Q: What does PET-MAD-S 1.6 (machine-learned potential) give for MgZnCd₂Te₄ in #115 (1/1 superlattice)?
A: The C44 is 20.73 GPa, the Poisson's ratio νH in the Hill approximation is 0.329, the polycrystalline longitudinal sound velocity is 3.397 km s⁻¹, the aggregate shear-wave velocity VS is 1.716 km s⁻¹ and the Debye temperature derived from elastic moduli is 178.5 K.

Task: estimate the PET-MAD-S 1.6 (machine-learned potential) result for ThNBr in #129.
Answer: C44 30.66 GPa, Poisson's ratio νH in the Hill approximation 0.204, polycrystalline longitudinal sound velocity 3.564 km s⁻¹, aggregate shear-wave velocity VS 2.174 km s⁻¹ and Debye temperature derived from elastic moduli 255.8 K

Task: estimate the PET-OMat-S (machine-learned potential) result for Al3AsSb2 in P3m1.
Answer: C44 27.27 GPa and ω_max(Γ) of the simulation cell 347.3 cm^-1

Task: estimate the MACE-MPA-0 (machine-learned potential) result for Al₂NP in #160.
Answer: C44 54.94 GPa